Calculated properties

compound & space group & case & theory & calculated smallest direct gap [eV] \\
\hline
AuAgSr$_2$O$_4$ & C2/m & (100) biaxial strain, ε$_∥$ = +1%, ε$_⊥$ = 0 & DD-RSH-CAM & 2.468 \\
ordered GaAs$_{0.25}$P$_{0.25}$Sb$_{0.5}$ & I-4 & uniaxial strain ∥ [100]: +0.5% & DFT (PBEsol) & 0.437 \\